DFT results

## Hf3ZrN4 in Pmm2
PBEsol results
elastic Debye temperature: 539.9 K

## ordered InP₀.₆As₀.₄ in I-4m2
PBEsol results
elastic Debye temperature: 269.0 K

## CaCsFH₂ in P4/mmm
SOGGA results
elastic Debye temperature: 325.0 K

## MgSi₂ in R-3m
r²SCAN results
elastic Debye temperature: 522.1 K

## ordered In₀.₆Al₀.₄P₀.₈Sb₀.₂ in Imm2
PET-OMAD-S (machine-learned potential) results
elastic Debye temperature: 298.7 K

## ordered GeS₀.₂Se₀.₄Te₀.₄ in R3m
r²SCAN results
remark: doubtful: it relaxed to a cell whose proportions differ from the given one's by over 8%
elastic Debye temperature: 225.9 K

## Be₃MgS₂Te₂ in R3m
PBEsol results
elastic Debye temperature: 324.3 K

## AgMoZr₂ in P4/mmm
PBEsol results
elastic Debye temperature: 254.8 K